* YCoSn2 (Cmcm): HSE06 hybrid DFT calculated bandgap energy 0.0 eV
* chalcopyrite CuBSe2 (No. 122), uniaxially strained by +3% along [110], zero transverse strain: MS-PBEl strain energy 6.729 meV/atom, uniaxial stress (+ tensile, − compressive) 4.748 GPa
* ZnMgTe2 (No. 115), -2.25% equibiaxial strain in (001): GGA-PBEsol strain energy 5.008 meV/atom, average in-plane stress (tensile positive) -1.198 GPa
* CdSr2O3 (No. 164): HSE06 hybrid DFT calculated direct band gap 3.803 eV
* Ni6ZrSi4 (No. 187): r2SCAN+rVV10 electronic density of states near the Fermi level (within about 0.4 eV) 0.476 states/eV per atom
* FeRbTe2 (No. 15): r2SCAN+rVV10 total magnetic moment per atom 0.0 μB/atom
* NiPtCa2N (No. 123): GGA-PBEsol atomic volume 17 Å³/atom
* GaNiBa (No. 194): MACE-MPA-0 (machine-learned potential) arithmetic mean of the Voigt and Reuss shear moduli 10.84 GPa, polycrystalline Young's modulus (Hill) 29.71 GPa, elastic tensor component C11 59.81 GPa, elastic tensor component C12 48.08 GPa, elastic tensor component C13 22.03 GPa, elastic tensor component C33 50.49 GPa